Simulation summary

crystal & space group & system & functional & remark & result & expt. \\
\hline
FeCo3Rh4As8 & Cm & - & optPBE-vdW & - & electronic density of states near the Fermi level (within about 0.4 eV) 0.526 states/eV per atom & - \\
ferrous pyrophosphate & - & (010)-oriented film, ~12 Å thick & PBEsol & - & maximum atom-resolved spin moment 3.473 Bohr magnetons & - \\
HfPd6In & P4/mmm & - & r2SCAN+SOC & doubtful: the average over energy may be far from the value at the Fermi level itself, and can even change the other way & electronic density of states near the Fermi level (within about 0.4 eV) 0.416 states/eV per atom & - \\
RhNi3Al4 & P4/mmm & (110) surface, 4.1 Å film & r2SCAN & - & calculated bandgap energy 0.00 eV & - \\
Cu2Sb-type manganese aluminum germanide & - & - & HSE06 & - & electronic density of states near the Fermi level (within about 0.4 eV) 0.293 states/eV per atom; electron spin polarization in an energy window around E_F -15.72 %; maximum atom-resolved spin moment 3.865 Bohr magnetons & ordered moment 1.7 μB (Cu2Sb type, for Mn, M(I) site) \\
Ta₃NbCo₁₂ & Im3̄m, no. 229 & - & MS1 & doubtful: it includes the strain energy of another functional's geometry & formation enthalpy -0.23 eV/atom & - \\
Sc₃Ti₃Zn₇ & R3m, no. 160 & - & PBEsol & - & average volume per atom 16.1 Å³ per atom & - \\
Zr₂Pt₂Ga(100) surface & C2/c, no. 15 & 4.4 Å thick & HSEsol & - & work function 3.60 eV & - \\
Mn₃Cr₇FeSi₅ & R3m, no. 160 & - & PBEsol & doubtful: the cell and its end members may not have kept one structure & excess enthalpy over a mechanical mixture of Pm3̄m Mn₃Fe₈Si₅ and Pm3̄m Mn₃Cr₈Si₅ -12.49 meV per atom & - \\
Pb₃Sn₂SeTe₄(010) surface & Imm2, no. 44 & 12.6 Å thick & HSE06 & - & γ_surf 0.12 J/m2 & - \\
SrMg₂P₂O₈ & P3̄, no. 147 & - & PBEsol & - & formation enthalpy -2.77 eV/atom & - \\
LuFe₄Al₈ & I4/mmm, no. 139 & neutral Fe vacancy (V_Fe), 26-atom cell, chemical potentials of the pure elements & HSE06 & doubtful: it includes the strain energy of another functional's geometry & formation enthalpy 1.61 eV & - \\
La₃LuW₆O₂₄ & P1, no. 1 & - & r2SCAN & - & calculated bandgap energy 4.13 eV & - \\
Mn₃Co₄Al & I4/mmm, no. 139 & neutral Mn on the Co site (Mn_Co), 32-atom cell, chemical potentials of the pure elements & mBEEF & doubtful: it includes the strain energy of another functional's geometry & formation enthalpy 1.47 eV & - \\
TiIrCoSi & F-43m & (110) surface, 8.3 Å film & LDA & not the ground state & work function 4.71 eV & - \\
Sr₂HfSnO₆ & P2₁/c, no. 14 & Sc-for-Hf substitution (Sc_Hf), 1/4 substitution & PBEsol & - & substitutional energy 2.79 eV & - \\
Ba₄PdAu(001) surface & C2/c, no. 15 & 6.4 Å thick & r2SCAN & - & γ_surf 0.33 J/m2 & - \\
YTaCo₄B₄ & P4/mmm, no. 123 & neutral B vacancy (V_B) (5-fold site), 40-atom supercell & OFR2 & - & electronic density of states near the Fermi level (within about 0.4 eV) 0.582 states/eV per atom & - \\
ZrTiSn & - & (001)-oriented film, ≈8-Å-thick layer with the outermost Sn substituted by Pb, indices in the ordered crystal's lattice basis & MS-B86bl & - & work function 3.22 eV & - \\
Fe₃Pt₆MnNi₂ & C2/m, no. 12 & - & HSE06 & not the ground state & net magnetic moment μ 1.63 Bohr magnetons per atom & - \\
MnCr₂GeS₆ & R3, no. 146 & - & PBEsol & - & unit-cell parameter a 5.943 angstrom; c 15.88 angstrom & - \\
ZrCoZn₄ & Pmma, no. 51 & neutral Zn on the Co site (Zn_Co), 24-atom cell, chemical potentials of the pure elements & r2SCAN+rVV10 & - & formation enthalpy 0.16 eV & - \\
ZrTi2Nb2N5 & I4mm & (110) surface, 8.7 Å film & r2SCAN & - & work function 2.53 eV & - \\
VCuZn₆ & P4/mmm, no. 123 & neutral vanadium on the Zn site (next to 2 Cu, 2 V and 8 Zn), 32-atom cell, chemical potentials of the pure elements & PBEsol & - & formation enthalpy 0.27 eV & - \\